Calculated properties

Within RPBE//rev-vdW-DF2, dissociation of adsorbed CH<sub>2</sub>NH<sub>2</sub> into CHNH<sub>2</sub>* and H* on Si-terminated Mo<sub>3</sub>Si(110) is found to have an activation barrier from the adsorbed reactant of 1.05 eV.
Within rev-vdW-DF2, the reaction Ti(CH3)* → Ti(CH2)* + H* on Al-terminated Al3Ti(110) (remark: this method missed its lab check; the barrier may be too low, as DFT didn't follow the whole path) is found to have an activation barrier from the adsorbed reactant of 0.76 eV.
dissociation of adsorbed SiHCl<sub>3</sub> into SiHCl<sub>2</sub>* and Cl* on Si-terminated t-MoSi<sub>2</sub>(112) (tetragonal) was studied in rev-vdW-DF2 (remark: this method missed its lab check), where its activation barrier from the adsorbed reactant equals 0.56 eV and its energy of the transition state relative to the gas-phase reactant equals 0.17 eV.
decomposition of adsorbed TiH(NH<sub>2</sub>) to adsorbed TiH and adsorbed NH<sub>2</sub> on N/Ti-terminated TiN(100) was studied in r²SCAN+rVV10//rev-vdW-DF2 (remark: the same calculation in rev-vdW-DF2 missed its lab check), where its activation barrier from the adsorbed reactant equals 1.95 eV.
Within optB88-vdW//rev-vdW-DF2, the elementary step cyclo[CH<sub>2</sub>CH<sub>2</sub>CH<sub>2</sub>CH<sub>2</sub>CH<sub>2</sub>CH]* → cyclo[CH<sub>2</sub>CH<sub>2</sub>CH<sub>2</sub>CH<sub>2</sub>CHCH]* + H* on the Mo(321) surface (remark: the same calculation in rev-vdW-DF2 missed its lab check) is found to have an activation barrier from the adsorbed reactant of 0.20 eV.
the dissociation of adsorbed C<sub>2</sub>H<sub>6</sub> into adsorbed C<sub>2</sub>H<sub>5</sub> and H on Ir(211) was studied in RPBE//rev-vdW-DF2 (remark: the reactant is unbound in this method, so this means little), where its activation barrier from the adsorbed reactant equals 0.33 eV.
the reaction Rh(C2H4)2(Cp)* → Rh(C2H4)(Cp)* + C2H4* on Rh(111) precovered with 5.1 H per nm² (1.57 nm² cell) was studied in optB88-vdW//rev-vdW-DF2 (remark: the same calculation in rev-vdW-DF2 missed its lab check on clean surfaces' barriers; a lower path, on which other bonds change too, may exist; only an estimate, as no saddle converged), where its activation barrier from the adsorbed reactant equals 1.05 eV and its energy of the transition state less that on the clean surface, both relative to the gas equals -0.39 eV.
Within rev-vdW-DF2, the reaction Mo((CH3)3CNH)((CH3)3CN)(NH3)* → Mo((CH3)3CN)(NH3)* + (CH3)3CNH* on Mo/N-terminated β-Mo2N(001) (remark: this method missed its lab check; the program warned about an electronic state) is found to have an activation barrier from the adsorbed reactant of 1.14 eV.
Within optB88-vdW//rev-vdW-DF2, the reaction Me-amd* → CH3NC(CH3)NCH2* + H* on Al/Rh-terminated RhAl(110) (Me-amd: N,N'-dimethylacetamidinate) (remark: the same calculation in rev-vdW-DF2 missed its lab check) is found to have an activation barrier from the adsorbed reactant of 0.79 eV.
the reaction SiN(C(CH3)(NCH3))(CH3)* → Me-amd* + Si* on Ru/Si-terminated CsCl-type RuSi(110) (Me-amd: N,N'-dimethylacetamidinate) was studied in optB88-vdW//rev-vdW-DF2 (remark: the same calculation in rev-vdW-DF2 missed its lab check; the barrier may be far too high, as the path may not begin at the reactant's lowest pose), where its activation barrier from the adsorbed reactant equals 0.38 eV.
Hf(NH)Cl<sub>3</sub>(ads) → HfNCl<sub>3</sub>(ads) + H(ads) on HfN(100) with mixed Hf/N termination was studied in rev-vdW-DF2 (remark: this method missed its lab check; the program warned about an electronic state), where its activation barrier from the adsorbed reactant equals 1.81 eV.
the reaction Al(N(CH3)2)(C2H5)* → Al(N(CH3)2)* + C2H5* on Al-terminated Al3Ta(110) was studied in RPBE//rev-vdW-DF2 (remark: the saddle has no imaginary mode on a rigid slab), where its activation barrier from the adsorbed reactant equals 0.85 eV.
Within optB88-vdW//rev-vdW-DF2, the reaction CpH* → (Cp)* + H* on Al/Ni-terminated NiAl(110) precovered with 6.4 Al(CH3) per nm² (0.94 nm² cell) (remark: the same calculation in rev-vdW-DF2 missed its lab check on clean surfaces' barriers; the layer rearranges into a higher form than its reference, and a lower one may exist) is found to have an activation barrier from the adsorbed reactant of 2.56 eV, a reverse activation barrier from the separately adsorbed products of 1.25 eV and an energy of the transition state relative to the gas-phase reactant of 2.20 eV.
the reaction Al(acac)Cl2* → Al(acac)Cl* + Cl* on Al-terminated θ-CuAl2(001) (acac: acetylacetonate) was studied in rev-vdW-DF2 (remark: this method missed its lab check; an adsorbate has partly split), where its activation barrier from the adsorbed reactant equals 0.27 eV.
Within rev-vdW-DF2, the decomposition of CHNH<sub>2</sub>* into CNH<sub>2</sub>* and H* over Ni/Si-terminated NiSi(010) (lattice constants ordered b < a < c) (remark: this method missed its lab check) is found to have an activation barrier from the adsorbed reactant of 1.19 eV.
the reaction Pt(CH2CHCH2)* → Pt* + CH2CHCH2* on Si-terminated PtSi(011) (axes b < a < c) was studied in rev-vdW-DF2 (remark: this method missed its lab check), where its activation barrier from the adsorbed reactant equals 0.50 eV.
the reaction HCOOH* → HCO* + OH* on Ru(0001) precovered with 9.8 CO per nm² (1.02 nm² cell) was studied in RPBE//rev-vdW-DF2 (remark: the barrier may be too high, as the path starts above the reactants' lowest state), where its activation barrier from the adsorbed reactant equals 1.59 eV, its reverse activation barrier from the separately adsorbed products equals 1.04 eV and its energy of the transition state less that on the clean surface, both relative to the gas equals 1.12 eV.
the reaction Cu(Me-amd)* → Cu* + Me-amd* on Cu(111) (Me-amd: N,N'-dimethylacetamidinate) was studied in RPBE//rev-vdW-DF2 (remark: the saddle has no imaginary mode on a rigid slab), where its activation barrier from the adsorbed reactant equals 0.13 eV and its energy of the transition state relative to the gas-phase reactant equals -1.34 eV.
Within optB88-vdW//rev-vdW-DF2, dissociation of adsorbed SiCl<sub>3</sub>OH into SiCl<sub>2</sub>OH* and Cl* on Si-terminated t-WSi<sub>2</sub>(112) (tetragonal) (remark: the same calculation in rev-vdW-DF2 missed its lab check) is found to have an activation barrier from the adsorbed reactant of 0.59 eV and an energy of the transition state relative to the gas-phase reactant of -0.04 eV.
the TiSi(210) surface reaction CH<sub>3</sub>C* → CH<sub>2</sub>C* + H* (Si-terminated slab, cell edges b < c < a) was studied in r²SCAN+rVV10//rev-vdW-DF2 (remark: the same calculation in rev-vdW-DF2 missed its lab check), where its activation barrier from the adsorbed reactant equals 0.68 eV.
O loss from adsorbed HCO to give CH* and O* on the Co/Si termination of CoSi(100) in the presence of preadsorbed Si (13.7 atoms nm⁻²) (1.17 nm² cell) was studied in r²SCAN+rVV10//rev-vdW-DF2 (remark: the same calculation in rev-vdW-DF2 missed its lab check on clean surfaces' barriers; the surface itself rearranges; the barrier may be far too high, as the path may not begin at the reactant's lowest pose; the slab's lower magnetic state isn't used), where its activation barrier from the adsorbed reactant equals 1.34 eV.
the reaction CH2N(CH2)CHC* → CH2N(CH)CHC* + H* on Ni-terminated δ-Ni2Si(100) (axes b < a < c) was studied in rev-vdW-DF2 (remark: this method missed its lab check), where its activation barrier from the adsorbed reactant equals 0.80 eV.
the reaction CHNH2* → NH2* + CH* on Pt(111) was studied in RPBE//rev-vdW-DF2, where its activation barrier from the adsorbed reactant equals 1.21 eV.
Within r²SCAN+rVV10//rev-vdW-DF2, Ta(NH)Br<sub>2</sub>* → Ta(HBr)NBr* on the N-terminated ε-TaN(10-11) surface (remark: the same calculation in rev-vdW-DF2 missed its lab check; only an estimate, as no saddle converged) is found to have an activation barrier from the adsorbed reactant of 2.67 eV.
Within optB88-vdW//rev-vdW-DF2, *SiH<sub>2</sub>N(C(CH<sub>3</sub>)(NCH<sub>3</sub>))(CH<sub>3</sub>) dissociation to *Me-amd + *SiH<sub>2</sub> on the Si termination of IrSi(011) (unit cell with b < a < c) (Me-amd: N,N'-dimethylacetamidinate) (remark: the same calculation in rev-vdW-DF2 missed its lab check) is found to have an activation barrier from the adsorbed reactant of 0.62 eV.
Within optB88-vdW//rev-vdW-DF2, the reaction AlH(N(CH3)2)* → AlH* + N(CH3)2* on Al-terminated γ-TiAl(110) (remark: the same calculation in rev-vdW-DF2 missed its lab check) is found to have an activation barrier from the adsorbed reactant of 0.74 eV.
Al(Me-amd)I2* → AlI<sub>2</sub>* + Me-amd* on Al/Ir-terminated IrAl(110) (Me-amd: N,N'-dimethylacetamidinate) was studied in rev-vdW-DF2 (remark: this method missed its lab check; an adsorbate has partly split), where its activation barrier from the adsorbed reactant equals 0.28 eV.
Within optB88-vdW//rev-vdW-DF2, Nb(CH<sub>3</sub>)<sub>2</sub>Cl<sub>2</sub>* → Nb(CH<sub>3</sub>)Cl<sub>2</sub>* + CH<sub>3</sub>* on Si-terminated NbSi<sub>2</sub>(10-12) (remark: the same calculation in rev-vdW-DF2 missed its lab check; the surface itself rearranges; only an estimate, as no saddle converged) is found to have an activation barrier from the adsorbed reactant of 0.01 eV.
Within r²SCAN+rVV10//rev-vdW-DF2, the reaction SiHI* → SiH* + I* on Si-terminated TaSi2(10-12) (remark: the same calculation in rev-vdW-DF2 missed its lab check) is found to have an activation barrier from the adsorbed reactant of 0.49 eV.
the conversion of the SiH<sub>2</sub>OC(CH<sub>3</sub>)(CHC(CH<sub>3</sub>)(O)) adsorbate to acetylacetonate and SiH<sub>2</sub> adspecies at the Si-terminated (111) face of NiSi<sub>2</sub> (acac: acetylacetonate) was studied in r²SCAN+rVV10//rev-vdW-DF2 (remark: the same calculation in rev-vdW-DF2 missed its lab check), where its activation barrier from the adsorbed reactant equals 1.28 eV.
the OSiO* → SiO* + O* step on the Si-terminated RhSi(011) slab (MnP prototype, axes b < a < c) was studied in r²SCAN+rVV10//rev-vdW-DF2 (remark: the same calculation in rev-vdW-DF2 missed its lab check), where its activation barrier from the adsorbed reactant equals 1.55 eV.
H transfer to the surface (H<sub>2</sub>O* → OH* + H*) on the Al-terminated RuAl(100) slab with a preadsorbed O layer of 20.5 atoms nm⁻² (1.07 nm² cell) was studied in r²SCAN+rVV10//rev-vdW-DF2 (remark: the same calculation in rev-vdW-DF2 missed its lab check on clean surfaces' barriers; the surface itself rearranges; the layer has a lower arrangement that the search missed; the barrier may be too high, as the path starts above the reactants' lowest state; the layer rearranges into a higher form than its reference, and a lower one may exist; may include a further rebuilding of the surface), where its activation barrier from the adsorbed reactant equals 2.22 eV.